PtSbS in P2₁3, No. 198, (210) slab, S-terminated, with S and 2 Pt beneath
functional: r²SCAN
work function Φ: 4.94 eV

Cd₂SnBr₆ in C2/m, No. 12
functional: r2SCAN+rVV10
theoretical bandgap energy: 2.50 eV

LaAu2Si2 in I4/mmm, (101) surface, ending in Au over Si and, on the other side, ending in La over Au
functional: r²SCAN
mean surface excess energy per unit area: 1.20 J/m2
azimuthally averaged mean surface stress (tensile > 0): 1.7 N/m

TlHCO2 in Pnna, interstitial H, in equilibrium with the phases into which the crystal would decompose
functional: r2SCAN with HSE06 band edges
defect formation energy at mid-gap: 0.92 eV